{"formula": "a-HfO2/1L-WSe2 heterostructure", "case": "O atom (bonded to 1 H at 0.97 Å and 2 Hf at 2.11 to 2.16 Å; bonded to the added H; 0.8 Å into the amorphous HfO2 from the interface) at a Se vacancy with added 2 H (charge +2; 1.3 Å into the monolayer WSe2 from the interface) in a stack", "xc": "HSE06 ΔSCF on HSE06+D3(BJ) geometries", "remark": "atoms' shifts narrowly missed their lab check; one small model of the interface", "O 1s core-electron binding energy shift (ΔCEBE), zeroed at the interior average of the amorphous HfO2 film without the defect [eV]": 1.78}
{"formula": "amorphous In-Ga-Zn oxide (In:Ga:Zn = 3:1:2)", "case": "O atom (neighbours Ga at 1.83 Å (which has 4 O), Zn at 2.06 Å (4 O), In at 2.07 Å (5 O); 3.84 Å from the defect) at an O vacancy holding one H (charge -1; as H on metal; the missing O was bonded to 3 In; nearest metals In at 1.9 Å, In at 2.2 Å, In at 2.2 Å, Zn at 3.5 Å and Zn at 3.5 Å)", "xc": "LAK ΔSCF on r2SCAN geometries", "remark": "not checked against measurements; a learned potential made the glass; it may ionize in a larger cell; metals trap two of the electrons, and in HSE06 such forms are almost never as stable as charge +1; includes a lasting rearrangement of the glass; without the cell's charged background, about 0.2 eV higher per unit of positive charge", "ΔEB(O 1s) with respect to the pristine-film O average [eV]": -0.01}
{"formula": "SiO2-covered Si(001) (model #3)", "case": "O atom (bonded to 2 Si at 1.62 to 1.64 Å with an angle of 140°; 4.1 Å from the defect's centre; 0.6 Å into the amorphous SiO2 from the interface) at a Si vacancy with added H (charge -1; 3.0 Å into the Si from the interface) in a stack", "xc": "r2SCAN ΔSCF on HSE06 geometries", "remark": "atoms' shifts narrowly missed their lab check; one small model of the interface; atoms move off their sites", "O 1s chemical shift relative to the same atom in the absence of the defect [eV]": -0.39}
{"formula": "non-crystalline In–Ga–Zn oxide with [In]:[Ga]:[Zn] = 2:1:2", "case": "O atom (neighbours Zn at 1.95 Å (which has 4 O), Zn at 2.00 Å (4 O), Zn at 2.05 Å (5 O), In at 2.34 Å (5 O); 2.66 Å from the defect) at an O vacancy holding one H (charge -1; as H on metal; the missing O was bonded to 1 In, 1 Ga and 1 Zn; nearest metals Ga at 1.8 Å, Zn at 1.9 Å, Zn at 2.5 Å, In at 2.7 Å and Ga at 3.6 Å)", "xc": "r2SCAN ΔSCF", "remark": "not checked against measurements; a learned potential made the glass; it may ionize in a larger cell; metals trap two of the electrons, and in HSE06 such forms are almost never as stable as charge +1; without the cell's charged background, about 0.2 eV higher per unit of positive charge", "ΔEB(O 1s) with respect to the pristine-film O average [eV]": -0.66}
{"formula": "amorphous layers of HfO2 and SiO2 between TiN(001) contacts with 1.7 × 10¹⁴ cm⁻² of additional oxygen", "case": "O atom (bonded to 2 Hf at 2.05 to 2.14 Å and 1 Ti at 2.06 Å; 2.8 Å from the defect's centre; 2.1 Å into the amorphous HfO2 from the electrode's outer plane) at an N vacancy (in the electrode's outer plane against the amorphous HfO2) in a stack", "xc": "PBEsol ΔSCF on r2SCAN geometries", "remark": "atoms' shifts narrowly missed their lab check; one small model of the interface; the stack has a lower, rebuilt form; the shift's zero is unsure by a few tenths of an eV", "O 1s core-level shift relative to the mean binding energy 3 to 5.5 Å from the metal in defect-free amorphous HfO2 [eV]": -0.67, "frozen-orbital (initial-state) contribution to the O 1s BE shift relative to the mean line of defect-free amorphous HfO2 at 3–5.5 Å from the metal [eV]": -0.31, "final-state relaxation contribution to the O 1s BE shift relative to the average for atoms 3 to 5.5 Å from the metal in pristine amorphous HfO2 [eV]": -0.36}
{"formula": "a-HfO2/a-SiO2 stack", "case": "O atom (bonded to 3 Hf at 2.03 to 2.11 Å; 2.5 Å from the defect's centre; 3.4 Å into the amorphous HfO2 from the interface) at interstitial O (charge -2; 2.8 Å into the amorphous HfO2 from the interface) in a stack", "xc": "r2SCAN ΔSCF on HSE06 geometries", "remark": "atoms' shifts narrowly missed their lab check; one small model of the interface; includes a wider rearrangement of the stack; atoms move off their sites", "O 1s core-electron binding energy shift (ΔCEBE), zeroed at the interior average of the amorphous HfO2 film without the defect [eV]": -0.62}
{"formula": "non-crystalline In–Ga–Zn oxide with [In]:[Ga]:[Zn] = 1:3:2", "case": "O atom (of those within 4 Å) whose 1s level changes most at an O vacancy holding one H (charge +1)", "xc": "LAK ΔSCF on r2SCAN geometries", "remark": "not checked against measurements; a learned potential made the glass; without the cell's charged background, about 0.2 eV higher per unit of positive charge; some sites include a lasting rearrangement of the glass", "site-averaged O 1s CLS in 1 In + 2 Ga + 1 Zn coordination (3 sites, site BE minus mean O BE in the defect-free film) [eV]": 0.45}
{"formula": "amorphous HfO2 on amorphous InGa3Zn2O8", "case": "O atom (bonded to 2 Ga at 1.81 to 1.88 Å and 1 Zn at 1.93 Å; 3.2 Å from the defect's centre; 5.6 Å into the amorphous InGa3Zn2O8 from the other interface) at an O vacancy with added N (charge -1; 6.2 Å into the amorphous InGa3Zn2O8 from the interface) in a stack", "xc": "r2SCAN ΔSCF on HSE06 geometries", "remark": "atoms' shifts narrowly missed their lab check; one small model of the interface; includes a wider rearrangement of the stack", "O 1s core-electron binding energy shift (ΔCEBE), zeroed at the interior average of the amorphous InGa3Zn2O8 film without the defect [eV]": -0.37}